{"compound": "SnZnGe2O6(001) surface", "space_group": "C2/c", "system": "10.6 Å film", "method": "DFT (PBEsol)", "mean distance to the nearest neighbour [Å]": 1.795, "distance between the film's outermost nuclei [Å]": 9.904, "shortest distance between two atoms [Å]": 1.717}